formula	case	method	remark	total energy relative to the ferroelectric orthorhombic phase (Pca21) [meV per formula unit]
tetragonal (P42/nmc) Hf0.5Zr0.5O2 with Gd on 6.25% of the cation sites and Ta on 6.25% of the cation sites	stress-free, one quasi-random Hf14Zr14Gd2Ta2O64 cell	HSE06 on r²SCAN+rVV10 geometries	the same calculation in r2SCAN+rVV10 missed its lab check	34.3
oxygen-deficient Hf0.5Zr0.5O2 in the antipolar Pbca phase, with 3.12% of oxygen sites empty and no charge compensation	no applied stress, one SQS realization with cell contents Hf16Zr16O62	DFT-PBEsol	not checked against measurements	-16.4
(Ca, Nb):Hf0.5Zr0.5O2, antipolar orthorhombic Pbca, Ca/(all cations) = 6.25%, Nb/(all cations) = 12.5%	no applied stress, one SQS realization with cell contents Hf13Zr13Nb4Ca2O64	DFT-PBEsol	not checked against measurements	-12.5
non-polar orthorhombic (Pbcn) Hf0.5Zr0.5O2 with Sc on 3.12% of the cation sites and Ta on 3.12% of the cation sites	stress-free, one quasi-random Hf15Zr15ScTaO64 cell	DFT-PBEsol	not checked against measurements	76.8
charge-compensated Yb-doped HfO2, space group Pbcn (No. 60), 6.25% cation-site doping, 1.56% of O sites vacant	no applied stress, one SQS realization with cell contents Hf30Yb2O63	DFT (r2SCAN)	not checked against measurements	47.9
Ge-substituted Hf0.25Zr0.75O2 (monoclinic, P21/c) with a Ge cation fraction of 6.25%	no applied stress, one SQS realization with cell contents Zr23Hf7Ge2O64	r²SCAN+rVV10	not checked against measurements	-30.9
antipolar orthorhombic (Pbca) ZrO2 with Al on 18.8% of the cation sites and compensating vacancies on 4.69% of the O sites	stress-free, one quasi-random Zr26Al6O61 cell	DFT (LDA)	not checked against measurements; the polar phase is strongly distorted	-14.0
Ba-doped antipolar orthorhombic Pbca HfO2 with 9.38% Ba on the cation sites and 4.69% charge-compensating O vacancies on the O sites	no applied stress, one SQS realization with cell contents Hf29Ba3O61	DFT (r2SCAN)	not checked against measurements; a more distorted form of the stress-free polar phase is lower	-39.5
charge-compensated In-doped HfO2, space group Pbcn (No. 60), 18.8% cation-site doping, 4.69% of O sites vacant	no applied stress, one SQS realization with cell contents Hf26In6O61	r²SCAN+rVV10	not checked against measurements	106.5
antipolar orthorhombic (Pbca) Hf0.5Zr0.5O2 with Ti on 18.8% of the cation sites	stress-free, one quasi-random Hf13Zr13Ti6O64 cell	DFT (LDA)	not checked against measurements	-10.2
Fe-doped monoclinic HfO2 (P21/c) with Fe on 6.25% of cation sites and charge-compensating vacancies on 1.56% of O sites	no applied stress, one SQS realization with cell contents Hf30Fe2O63	DFT-PBEsol	not checked against measurements	-63.4
lanthanum–cerium co-doped tetragonal Hf0.5Zr0.5O2 (P42/nmc), on 12.5% and 6.25% of cation sites respectively, with 3.12% of O sites vacant as compensation	no applied stress, one SQS realization with cell contents Hf13Zr13La4Ce2O62	r²SCAN+rVV10	this method missed its lab check; the polar phase is strongly distorted; the tetragonal cell is distorted, and is tetragonal only on average	-12.9
(In, Nb):Hf0.5Zr0.5O2, antipolar orthorhombic Pbca, In/(all cations) = 12.5%, Nb/(all cations) = 12.5%	no applied stress, one SQS realization with cell contents Hf12Zr12In4Nb4O64	DFT-PBEsol	not checked against measurements	-11.3
tetragonal (P42/nmc) HfO2 with Si on 6.25% of the cation sites and uncompensated vacancies on 3.12% of the O sites	stress-free, one quasi-random Hf30Si2O62 cell	DFT-PBEsol	the same calculation in r2SCAN+rVV10 missed its lab check	11.7
Sb-doped antipolar orthorhombic Pbca Hf0.5Zr0.5O2 with 12.5% Sb on the cation sites and 3.12% charge-compensating O vacancies on the O sites	no applied stress, one SQS realization with cell contents Hf14Zr14Sb4O62	r²SCAN+rVV10	not checked against measurements	15.6
HfO2 in the monoclinic P21/c phase with cation-site fractions of 6.25% Y and 3.12% Ti and a compensating O-site vacancy fraction of 1.56%	no applied stress, one SQS realization with cell contents Hf29Y2TiO63	r²SCAN+rVV10	not checked against measurements	-40.6
La/Sc co-doped o-HfO2 (nonpolar Pbcn, 3.12 cation% La, 3.12 cation% Sc, 1.56% of O sites vacant for charge compensation)	no applied stress, one SQS realization with cell contents Hf30LaScO63	HSE06 on r²SCAN+rVV10 geometries	not checked against measurements	13.3
orthorhombic ZrO2 (space group Pbca, antipolar)	at the equilibrium lattice parameters	HSE06 on r²SCAN+rVV10 geometries	not checked against measurements	-7.4
Al/Sc co-doped o-HfO2 (nonpolar Pbcn, 3.12 cation% Al, 3.12 cation% Sc, 1.56% of O sites vacant for charge compensation)	no applied stress, one SQS realization with cell contents Hf30AlScO63	DFT-PBEsol	not checked against measurements	59.4
tetragonal (P42/nmc) ZrO2 with Mo on 12.5% of the cation sites and compensating vacancies on 6.25% of the cation sites	stress-free, one quasi-random Zr26Mo4O64 cell	HSE06 on r²SCAN+rVV10 geometries	the same calculation in r2SCAN+rVV10 missed its lab check; the tetragonal cell is distorted, and is tetragonal only on average	-3.4
tetragonal (P42/nmc) Hf0.5Zr0.5O2 with Mn on 6.25% of the cation sites and compensating vacancies on 3.12% of the O sites	stress-free, one quasi-random Hf15Zr15Mn2O62 cell	DFT (LDA)	the same calculation in r2SCAN+rVV10 missed its lab check	-1.8
cation-anion co-doped Hf0.5Zr0.5O2 (V on 6.25% of metal sites, N on 3.12% of anion sites) in the antipolar orthorhombic Pbca phase	no applied stress, one SQS realization with cell contents Hf15Zr15V2O62N2	HSE06 on r²SCAN+rVV10 geometries	not checked against measurements	4.5
antipolar orthorhombic (Pbca) Hf0.5Zr0.5O2 with La on 6.25% of the cation sites, Ge on 3.12% of the cation sites and compensating vacancies on 1.56% of the O sites	stress-free, one quasi-random Zr15Hf14La2GeO63 cell	r²SCAN+rVV10	not checked against measurements	-13.1
monoclinic (P21/c) HfO2 with La on 6.25% of the cation sites and F on 3.12% of the anion sites	stress-free, one quasi-random Hf30La2O62F2 cell	r²SCAN+rVV10	not checked against measurements	-23.8
antipolar orthorhombic (Pbca) Hf0.5Zr0.5O2 with Dy on 18.8% of the cation sites and compensating vacancies on 4.69% of the O sites	stress-free, one quasi-random Hf13Zr13Dy6O61 cell	DFT (r2SCAN)	not checked against measurements; the polar phase is strongly distorted; a more distorted form of the stress-free polar phase is lower; the antipolar phase is strongly distorted; a more distorted form of the stress-free antipolar phase is lower	-19.9
monoclinic (P21/c) ZrO2 with Y on 6.25% of the cation sites and F on 3.12% of the anion sites	stress-free, one quasi-random Zr30Y2O62F2 cell	DFT (LDA)	not checked against measurements	-31.4
P42/nmc-phase ZrO2 whose cation sites are 18.8% Bi and whose O sites are 4.69% vacant, the vacancies compensating the dopant	no applied stress, one SQS realization with cell contents Zr26Bi6O61	HSE06 on r²SCAN+rVV10 geometries	the same calculation in r2SCAN+rVV10 missed its lab check; a more distorted form of the stress-free polar phase is lower	-12.6
non-polar orthorhombic (Pbcn) HfO2 with In on 12.5% of the cation sites and Nb on 12.5% of the cation sites	stress-free, one quasi-random Hf24In4Nb4O64 cell	DFT-PBEsol	not checked against measurements	25.3
(In, Nb):HfO2, antipolar orthorhombic Pbca, In/(all cations) = 3.12%, Nb/(all cations) = 3.12%	no applied stress, one SQS realization with cell contents Hf30InNbO64	DFT (r2SCAN)	not checked against measurements	-15.6
monoclinic (P21/c) Hf0.5Zr0.5O2 with Nb on 6.25% of cation sites and N on 3.12% of anion sites	no applied stress, one SQS realization with cell contents Hf15Zr15Nb2O62N2	DFT-PBEsol	not checked against measurements	-63.4
(Y, F)-codoped Pbcn HfO2 with 6.25% of the cations replaced by Y and 3.12% of the anions by F	no applied stress, one SQS realization with cell contents Hf30Y2O62F2	DFT (r2SCAN)	not checked against measurements	34.7
tetragonal (P42/nmc) HfO2 doped with Y on 6.25% of the cation sites, with compensating vacancies on 1.56% and uncompensated vacancies on 3.12% of the O sites	no applied stress, one SQS realization with cell contents Hf30Y2O61	DFT (r2SCAN)	the same calculation in r2SCAN+rVV10 missed its lab check; an electronic state is unsure	26.9